At the r2SCAN+rVV10 level, VSnSe$_4$ (C2/m) (on the lattice of VPtSe4) shows a magnetization M of 0.19 Bohr magnetons per atom.
At the r²SCAN level, MnNi$_7$ (Fm$\bar{3}$m) shows a magnetization M of 1.06 Bohr magnetons per atom.